Calculated properties

DFT-r2SCAN predicts that La2PdPtP2 (P-6m2) has a Fermi-level density of states g(E_F) in the presence of SOC of 0.24 per eV per atom.
r²SCAN+rVV10 predicts that K2AcPaTe4 (P2/m) has a Fermi-level density of states g(E_F) in the presence of SOC of 0.32 per eV per atom.
r²SCAN+U+rVV10 predicts that Rb2CrSnBr6 (I4/mmm) has a Fermi-level density of states g(E_F) in the presence of SOC of 0.14 per eV per atom.
r²SCAN+rVV10 gives Na3YPa2Te6 (C2/m) a Fermi-level density of states g(E_F) in the presence of SOC of 0.54 per eV per atom.